polar Pca2_1 Hf0.5Zr0.5O2(001) slab between the Ti faces of two TiN(111) electrodes shorted together, 8 cation planes thick, ordered alloy, rock-salt TiN strained to fit the film, abrupt single-domain model, polarization counted from cubic fluorite, with 1/2 N added for each outermost cation at its top interface, polarized away from the top interface, at the interface that the polarization points away from by r²SCAN+rVV10 (remark: not checked against measurements; the film became distorted at an interface) → areal density of contacts between zirconium in the film and titanium in the electrode 11.4 per nm², smallest interatomic separation between film-side Zr and electrode-side Ti 2.97 angstrom, interatomic distance averaged over Zr(film)···Ti(electrode) contacts 3.35 angstrom, areal density of contacts between hafnium in the film and titanium in the electrode 11.4 per nm², smallest interatomic separation between film-side Hf and electrode-side Ti 2.99 angstrom, interatomic distance averaged over Hf(film)···Ti(electrode) contacts 3.38 angstrom